{"compound": "La2Pd3PtP4", "space_group": "P-4m2", "method": "r²SCAN", "R(450 nm) [%]": 42, "R(550 nm) [%]": 43, "R(633 nm) [%]": 43, "R(650 nm) [%]": 43}
{"compound": "cubic Zn3IrBa", "space_group": "Pm-3m, no. 221", "method": "r²SCAN", "mean Bader charge on barium atoms [e]": 1.32, "mean Bader charge on iridium atoms [e]": -1.39, "mean Bader charge on zinc atoms [e]": 0.03}